With r2SCAN+rVV10, we obtain for Pb3O2Br2 (C2/m) an enthalpy of formation of -1.19 eV/atom. As measured, Pb3O2Br2 (Pnma) has a formation enthalpy of -738.06 kJ/mol, or -1.0928 eV/atom.
Calculations on BaCu2S2 (I4/mmm) with r2SCAN+rVV10 yield a K_0 of 77 GPa.
Calculations on a (101) slab of Rb8Na16Sb7PSe32 (I-42m) with r²SCAN (remark: may be polar) yield a surface energy of 0.36 J m⁻².
Calculations on the (0001) surface of Ti9C2N4 (P-3c1) with PBEsol yield a work function of 4.49 eV.
With r2SCAN+rVV10, we obtain for Sn3Se3S (P2_1/m) a net spin moment of 0.00 μ_B/atom.
Calculations on AgAlTe2 (I-42d) with r²SCAN yield an electronic part of the relative permittivity at the r²SCAN level of 7.61.
With r2SCANh, we obtain for Ba7SrZn16O24 (Fmmm) an enthalpy of formation of -2.05 eV/atom.
Calculations on a (100) slab of Ca3Ag3Zn8 (Immm) with r2SCAN+rVV10 yield a work function of 3.84 eV.
Calculations on Ag7Cd5Si4S16 (P1) (no spin) with r2SCANh yield an enthalpy of formation of -0.58 eV/atom.
Calculations on PrRhI (P4/nmm) with r2SCAN+D4 yield a mean atomic volume of 29.2 Å^3/atom.
Calculations on BiZnO3 (R3) with a fit to the RPA's screening (on r2SCAN's bands) yield a screening wave vector of 1.38 Å⁻¹.
With HSE06, we obtain for BaSr4Au2O8 (I4/mmm) a calculated smallest direct gap of 3.02 eV.